{"compound": "TiMo2Se4S2", "space_group": "P3m1", "method": "DFT-HSE06", "calculated band-gap energy [eV]": 0.0}
{"compound": "ScRh6Ga5", "space_group": "Cmmm", "method": "DFT-r2SCAN", "gallium 4p occupation number per atom": 2.1, "Ga 4p-band center vs. EF (occupied states) [eV]": -4.61}
{"compound": "SrIrPdGa2 intermetallic", "space_group": "P4/nmm, No. 129", "method": "DFT-r2SCAN", "remark": "metallic, and in good metals electrons carry most of the heat", "B/G": 2.88, "speed of longitudinal sound waves [km/s]": 4.01, "transverse sound velocity [km/s]": 1.95, "Debye-averaged speed of sound [km/s]": 2.19, "characteristic Debye temperature Θ [K]": 243, "κph,min [W/(m K)]": 0.61}
{"compound": "TlCaSeI", "space_group": "R3m", "method": "r2SCAN+rVV10 shifted to the HSE06 gap", "photon energy hν at the 1 per micron onset of direct absorption [eV]": 3.38, "calculated absorption threshold measured from the band-gap energy [eV]": 0.62, "photon energy hν at the 10 per micron onset of direct absorption [eV]": 3.73, "α_direct at λ = 589 nm [per μm]": 0.00, "maximum theoretical PV efficiency for a 0.5-micrometer-thick absorber (direct absorption only) [%]": 1.8}
{"compound": "ZnC4O4·2H2O", "space_group": "C2/c, No. 15", "method": "r2SCAN shifted to the HSE06 gap", "photon energy hν at the 1 per micron onset of direct absorption [eV]": 5.53, "calculated absorption threshold measured from the band-gap energy [eV]": 0.05, "photon energy hν at the 10 per micron onset of direct absorption [eV]": 5.56, "α_direct at λ = 589 nm [per μm]": 0.00, "maximum theoretical PV efficiency for a 0.5-micrometer-thick absorber (direct absorption only) [%]": 0.0}
{"compound": "NiPt2 intermetallic", "space_group": "I4/mmm, No. 139", "method": "DFT-r2SCAN", "volume per atom [A^3/atom]": 14}
{"compound": "BaV2SiO8", "space_group": "C2/m, No. 12", "method": "DFT-r2SCAN", "average atomic basin volume of barium from Bader analysis [Å^3]": 25.0, "average atomic basin volume of vanadium from Bader analysis [Å^3]": 7.6, "average atomic basin volume of silicon from Bader analysis [Å^3]": 2.5, "average atomic basin volume of oxygen from Bader analysis [Å^3]": 15.5}
{"compound": "Ag3Ga6Al intermetallic", "space_group": "P-3m1, No. 164", "method": "DFT-r2SCAN", "principal component of the electric field gradient at the aluminum site [×10²¹ V/m²]": -1.05, "(Vxx − Vyy)/Vzz at the Al site": 0.00, "Al quadrupolar coupling constant CQ (absolute value) [MHz]": 3.71, "highest Al NQR frequency [MHz]": 1.11}
{"compound": "bismuth copper molybdenum oxide BiCuMo2O8", "space_group": "P1, No. 1", "method": "DFT-r2SCAN", "average atomic basin volume of bismuth from Bader analysis [Å^3]": 17.4, "average atomic basin volume of copper from Bader analysis [Å^3]": 13.3, "average atomic basin volume of molybdenum from Bader analysis [Å^3]": 9.1, "average atomic basin volume of oxygen from Bader analysis [Å^3]": 13.6}
{"compound": "TaMnFeGa intermetallic", "space_group": "F-43m, No. 216", "method": "DFT-r2SCAN", "real part of the dielectric constant at a wavelength of 633 nm": 8.6, "imaginary part of the dielectric function at 633 nm": 19}
{"compound": "Sr7TeI12", "space_group": "R-3, No. 148", "method": "r2SCAN+rVV10", "average Bader charge of Sr [e]": 1.54, "average Bader charge of Te [e]": -1.47, "average Bader charge of I [e]": -0.77}
{"compound": "TmAgTe2", "space_group": "P-3m1", "method": "r2SCAN+rVV10", "elastic constant C11 [GPa]": 89.7, "elastic constant C12 [GPa]": 40.1, "elastic constant C13 [GPa]": 40.3, "elastic constant C33 [GPa]": 90.6, "elastic constant C44 [GPa]": 19.9, "elastic constant C14 [GPa]": 5.5}